Simulation summary

At the LDA level, CsCl-type potassium hydride (remark: without LO-TO splitting) shows a highest phonon wavenumber at q = 0 (without LO–TO splitting) of 487 cm-1. At the r²SCAN level, LaPdAgGa2 [I-4m2] shows a lowest Γ-point phonon frequency excluding acoustic modes (imaginary reported as negative) of 45.99 cm-1. Experiment gives CdS (phase not stated) a band gap of 2.47 eV (hexagonal, 6mm symmetry). At the HSE06 level, cadmium sulphide (CdS) [R3m] shows a computed band gap Eg of 2.18 eV. According to GGA-PBEsol, MgSnTe2 [P3m1] has an atomic volume of 33.1 Å^3/atom.